RPBE ΔSCF on r2SCAN+rVV10 geometries run on bare Mo(110) slab, surface Mo atom (bonded to H and 10 Mo; level with the adsorbate-free surface's top heavy atom; one of 3 alike) beside reacted SiH4 (split into SiH (on Mo) and 3 × H (on Mo)), coverage 0.89 per nm² (remark: its lab check passed, but had no case like this; other products may be lower) finished: core-level Mo 3d5/2 binding energy (from the Fermi level, calibrated to one measured line) = 227.70 eV, core-level Mo 3d5/2 binding-energy shift (relative to the substrate's own line) = -0.20 eV